{"compound": "ScTa3O9", "space_group": "P21/m", "system": "(10-1) surface plane", "method": "r2SCAN", "E_surf [J/m²]": 1.1}
{"compound": "TiSn4O10", "space_group": "P-1", "system": "(012) surface plane", "method": "r2SCAN", "E_surf [J/m²]": 1.3}
{"compound": "CsDyBeTe3", "space_group": "Cmcm", "system": "(011) surface", "method": "r2SCAN+rVV10", "E_surf [J/m²]": 0.4}
{"compound": "MgZn4Se5", "space_group": "P3m1", "system": "(10-11) surface plane", "method": "r2SCAN", "E_surf [J/m²]": 0.5}
{"compound": "NbPd2", "space_group": "Immm", "system": "(001) surface", "method": "r2SCAN", "E_surf [J/m²]": 2.1}
{"compound": "Sc2Zr3N4", "space_group": "C2/m", "system": "(010) surface plane", "method": "r2SCAN", "E_surf [J/m²]": 1.5}
{"compound": "La3AsS6", "space_group": "Cmc21", "system": "(111) surface", "method": "r2SCAN+rVV10", "E_surf [J/m²]": 0.6}
{"compound": "Nb2SiC", "space_group": "P63/mmc", "system": "(10-10) surface plane", "method": "r2SCAN", "E_surf [J/m²]": 2.0}
{"compound": "tin(IV) selenide (SnSe2)", "space_group": "Fdd2", "system": "(010) surface plane", "method": "r2SCAN", "E_surf [J/m²]": 0.2}
{"compound": "YTaN2", "space_group": "Pnma", "system": "(110) surface", "method": "r2SCAN", "E_surf [J/m²]": 1.8}
{"compound": "Fe7Ni5", "space_group": "Cmmm", "system": "(041) surface plane", "method": "r2SCAN", "E_surf [J/m²]": 2.5}
{"compound": "SrNb6O16", "space_group": "Amm2", "system": "(011) surface", "method": "r2SCAN", "remark": "may be polar", "E_surf [J/m²]": 0.9}
{"compound": "Fe2CoCu", "space_group": "I4/mmm", "system": "(110) surface plane", "method": "r2SCAN", "E_surf [J/m²]": 2.5}
{"compound": "TaW3", "space_group": "Immm", "system": "(112) surface plane", "method": "r2SCAN", "E_surf [J/m²]": 3.4}
{"compound": "KTa3S6", "space_group": "P-62m", "system": "(0001) surface", "method": "r2SCAN", "E_surf [J/m²]": 0.3}
{"compound": "silver(I) chromate (Ag2CrO4)", "space_group": "Pnma", "system": "(010) surface plane, without spin polarization", "method": "r2SCAN+rVV10", "E_surf [J/m²]": 0.6}
{"compound": "Li2BaMg(PO4)2", "space_group": "P-3", "system": "(0001) surface plane", "method": "r2SCAN", "remark": "may be polar", "E_surf [J/m²]": 2.3}
{"compound": "ScTi2N3", "space_group": "I4/mmm", "system": "(110) surface plane", "method": "r2SCAN", "E_surf [J/m²]": 1.4}
{"compound": "Sc4TaRu5", "space_group": "P4/mmm", "system": "(111) surface plane", "method": "r2SCAN", "E_surf [J/m²]": 2.4}
{"compound": "MoRu3", "space_group": "P63/mmc", "system": "(10-10) surface plane", "method": "r2SCAN", "E_surf [J/m²]": 2.7}
{"compound": "Tl2PbZrSe4", "space_group": "C2/c", "system": "(100) surface", "method": "r2SCAN", "E_surf [J/m²]": 0.2}
{"compound": "K3Se5", "space_group": "P1", "system": "(001) surface", "method": "r2SCAN", "E_surf [J/m²]": 0.1}
{"compound": "Sb2SiTe4", "space_group": "R-3m", "system": "(0001) surface plane", "method": "r2SCAN+rVV10", "E_surf [J/m²]": 0.2}
{"compound": "Mg2ZnS3", "space_group": "Cmc21", "system": "(310) surface plane", "method": "r2SCAN", "E_surf [J/m²]": 0.6}
{"compound": "MgTiN2", "space_group": "P2/c", "system": "(111) surface plane", "method": "r2SCAN", "E_surf [J/m²]": 1.2}
{"compound": "orthorhombic calcium fluoride", "system": "(011) surface plane", "measured": "CaF2 (fluorite, Fm-3m): surface energy = 0.45 J/m² (controlled cleavage)", "method": "r2SCAN", "E_surf [J/m²]": 0.7}
{"compound": "Hf2VIr3", "space_group": "R-3m", "system": "(10-17) surface", "method": "r2SCAN", "E_surf [J/m²]": 2.7}
{"compound": "OsSn", "space_group": "P213", "system": "(211) surface plane", "method": "r2SCAN", "remark": "may be polar", "E_surf [J/m²]": 1.2}
{"compound": "potassium perbromate (KBrO4)", "space_group": "Pnma", "system": "(111) surface plane", "method": "r2SCAN", "E_surf [J/m²]": 0.4}
{"compound": "BaAg8Al4", "space_group": "I4/mmm", "system": "(100) surface plane", "method": "r2SCAN", "E_surf [J/m²]": 0.8}
{"compound": "Sc2AsSe", "space_group": "P63/mmc", "system": "(10-10) surface plane", "method": "r2SCAN", "E_surf [J/m²]": 0.9}
{"compound": "CaSn2As2", "space_group": "R-3m", "system": "(0001) surface plane", "method": "r2SCAN+rVV10", "E_surf [J/m²]": 0.3}